- WSeTe, nanosheet: HISS density of states within about 0.4 eV of the Fermi level 0.150 states/eV per atom
- tetragonal Pd₅Ti₃ in P4/mmm, substitutional niobium on the titanium site (next to 9 Pd and 5 Ti), sublattice concentration 1/12: r2SCAN+SOC density of states within about 0.4 eV of the Fermi level 0.723 states/eV per atom
- Ta4NbC4 in I4/m, N substituting for C, 1 in 16: HSE06 density of states within about 0.4 eV of the Fermi level 0.268 states/eV per atom
- tetragonal Ga₂Nb₂Ti in P4/mbm, substitutional zirconium on the titanium site, sublattice concentration 1/6: HSE06 density of states within about 0.4 eV of the Fermi level 0.549 states/eV per atom
- orthorhombic NiFe₃B₄ in Imm2: LDA density of states within about 0.4 eV of the Fermi level 0.624 states/eV per atom, spin polarisation near the Fermi level -48.47 %, largest spin moment on one atom 1.326 μB
- monoclinic Nb₂PdS₂Se₄ in C2/m, neutral oxygen interstitial, 27-atom supercell: r2SCAN density of states within about 0.4 eV of the Fermi level 0.173 states/eV per atom
- In3SbTe2 in P-3m1, Se substituting for Te, 1 in 8: PBEsol density of states within about 0.4 eV of the Fermi level 0.358 states/eV per atom
- TiRh4Zn2Ge in P4/mmm, neutral Ti-on-Rh antisite, 32-atom cell: r2SCAN+D3(BJ) density of states within about 0.4 eV of the Fermi level 0.422 states/eV per atom